{"formula": "SnNbTe₄", "sg": "C2/m, No. 12", "xc": "rev-vdW-DF2", "E_f [eV/atom]": -0.25}
{"formula": "RbInMo2O8", "sg": "P-3m1", "xc": "DFT-LDA", "remark": "doubtful: it includes the strain energy of another functional's geometry", "E_f [eV/atom]": -2.18}
{"formula": "Pt₂CoFe₉", "sg": "C2/m, No. 12", "xc": "SevenNet-l3i5 (machine-learned potential)", "E_f [eV/atom]": -0.14}
{"formula": "Sr₄Ga₂Ge₂BiAs", "sg": "Pm, No. 6", "xc": "DFT (PBEsol)", "E_f [eV/atom]": -0.58}
{"formula": "Nb₂ZrSi₂C₅", "sg": "P3m1, No. 156", "xc": "DFT-LDA", "remark": "doubtful: it includes the strain energy of another functional's geometry", "E_f [eV/atom]": 0.09}
{"formula": "Al₅Cu₂Ni₂Pt", "sg": "P4mm, No. 99", "xc": "DFT (PBEsol)", "E_f [eV/atom]": -0.54}
{"formula": "AlZn₂AgSc₄", "sg": "C2, No. 5", "xc": "PET-MAD-S 1.6 (machine-learned potential)", "E_f [eV/atom]": -0.42}
{"formula": "FeAu", "sg": "P4/mmm", "xc": "DFT-LDA", "remark": "doubtful: it includes the strain energy of another functional's geometry", "E_f [eV/atom]": 0.26}
{"formula": "PdIrHf", "sg": "Cmcm, No. 63", "xc": "r²SCAN+rVV10", "E_f [eV/atom]": -0.78}
{"formula": "Ru₆AgCo", "sg": "P2/m, No. 10", "xc": "AM05", "remark": "doubtful: it includes the strain energy of another functional's geometry", "E_f [eV/atom]": 0.28}
{"formula": "Zn₂MnPbBaAs₂O₂", "sg": "I4mm, No. 107", "xc": "DFT (r2SCAN)", "E_f [eV/atom]": -1.17}
{"formula": "W₅V₃", "sg": "Im-3m, No. 229", "xc": "MACE-MPA-0 (machine-learned potential)", "E_f [eV/atom]": -0.08}
{"formula": "CuAl2-type CuIn₂", "sg": "I4/mcm, No. 140", "xc": "OFR2", "remark": "doubtful: it includes the strain energy of another functional's geometry", "E_f [eV/atom]": -0.02}
{"formula": "NiIr₈MoTa₂", "sg": "P3m1, No. 156", "xc": "DFT (PBEsol)", "E_f [eV/atom]": -0.08}
{"formula": "GeIn2Te4", "sg": "R-3m", "xc": "SCAN+rVV10", "remark": "doubtful: it includes the strain energy of another functional's geometry", "E_f [eV/atom]": -0.21}
{"formula": "In₅Ag", "sg": "Cmmm, No. 65", "xc": "DFT (PBEsol)", "E_f [eV/atom]": 0.03}